Simulation summary

## pristine wurtzite ZnO(10-10), surface O atom (bonded to Zn, and to N of the adsorbate; 0.3 Å above the adsorbate-free surface's top heavy atom) beside reacted NF3 (split into FN (on O) and 2 × F (on Zn)), at a coverage of 0.75/nm²
r²SCAN+rVV10 results
remark: other products may be lower
bond length d(O-Zn): 2.28 Å
length of the O-N bond to the adsorbed species: 1.18 Å